First-principles data

MgBeO₂ [#156] was studied in SevenNet-0 (machine-learned potential), where its enthalpy of formation equals -2.54 eV atom⁻¹.
Fe2AuGa [P4/mmm] was studied in vdW-DF-cx (remark: doubtful: it includes the strain energy of another functional's geometry), where its enthalpy of formation equals 0.08 eV atom⁻¹.
Within PET-OMat-S (machine-learned potential), FeAu2CdZn4 [R-3m] is found to have an enthalpy of formation of -0.03 eV atom⁻¹.
Within PET-OMat-S (machine-learned potential), K4ZnBi2 [C2221] is found to have an enthalpy of formation of -0.35 eV atom⁻¹.
ZnAlInO₄ [#160] was studied in PBE, where its enthalpy of formation equals -2.01 eV atom⁻¹.
Zr₂HfO₆ [#164] was studied in rSCAN, where its enthalpy of formation equals -3.80 eV atom⁻¹.
WVS2Se2 [P3m1] was studied in LDA (remark: doubtful: it includes the strain energy of another functional's geometry), where its enthalpy of formation equals -0.84 eV atom⁻¹.
Nb₂TaCN₂ [#187] was studied in MACE-MPA-0 (machine-learned potential), where its enthalpy of formation equals -0.73 eV atom⁻¹.
ReSTe [P63mc] was studied in LDA, where its enthalpy of formation equals -0.13 eV atom⁻¹.
Within SevenNet-l3i5 (machine-learned potential), Mg2ScPO2 [I4/mmm] is found to have an enthalpy of formation of -2.12 eV atom⁻¹.
SnPbO₂Se [#123] was studied in PBEsol (remark: doubtful: it includes the strain energy of another functional's geometry), where its enthalpy of formation equals -0.81 eV atom⁻¹.
Within PET-OMAD-S (machine-learned potential), Al₅P₂As₂Sb [#119] is found to have an enthalpy of formation of -0.39 eV atom⁻¹.